| compound | space group | theory | result |
|---|---|---|---|
| Cl6 Cs1 In1 Np1 | P312 | r²SCAN+rVV10 | sizes of spin moments (with spin-orbit coupling, Np) 2.73 μB; net spin moment (with spin-orbit coupling) 2.87 μB per formula unit |
| Tl3CrSe3 | P21/m | r²SCAN+rVV10 | sizes of spin moments (with spin-orbit coupling, Cr) 2.95 μB |
| Cr1 Ir2 Ni1 | I4/mmm | r²SCAN | sizes of spin moments (with spin-orbit coupling, Cr) 2.11 μB; sizes of spin moments (with spin-orbit coupling, Ni) 0.78 μB; sizes of spin moments (with spin-orbit coupling, Ir) 0.45 μB; net spin moment (with spin-orbit coupling) 0.54 μB per formula unit |
| SrFe2Sn2 | Pmmn | r²SCAN | sizes of spin moments (with spin-orbit coupling, Fe) 2.98 μB |
| Cr1 Pd1 Pt6 | P4/mmm | r²SCAN | sizes of spin moments (with spin-orbit coupling, Cr) 3.02 μB |
| F2 O6 P2 Pa1 | P-3m1 | r²SCAN+rVV10 | sizes of spin moments (with spin-orbit coupling, Pa) 0.75 μB; net spin moment (with spin-orbit coupling) 0.93 μB per formula unit |
| Cr1 Ir1 Mo1 Rh1 | Pmmm | r²SCAN | sizes of spin moments (with spin-orbit coupling, Mo) 0.66 μB; sizes of spin moments (with spin-orbit coupling, Cr) 2.44 μB; net spin moment (with spin-orbit coupling) 1.58 μB per formula unit |
| Ir3 Mg1 V2 | P4/mmm | r²SCAN | sizes of spin moments (with spin-orbit coupling, V) 0.79 μB |
| Ir1 Pt2 V1 | P4/mmm | r²SCAN | sizes of spin moments (with spin-orbit coupling, V) 1.37 μB; sizes of spin moments (with spin-orbit coupling, Ir) 0.30 μB; net spin moment (with spin-orbit coupling) 0.94 μB per formula unit |
| Co1 F4 Fr1 | P-1 | r²SCAN+U | sizes of spin moments (with spin-orbit coupling, Co) 3.04 μB |
| Cr1 F12 Ta2 | P-1 | r²SCAN+U+rVV10 | sizes of spin moments (with spin-orbit coupling, Cr) 3.15 μB; net spin moment (with spin-orbit coupling) 4.00 μB per formula unit |
| F8 K1 Mo1 Sn2 | P-1 | r²SCAN+U | sizes of spin moments (with spin-orbit coupling, Mo) 1.75 μB; net spin moment (with spin-orbit coupling) 3.00 μB per formula unit |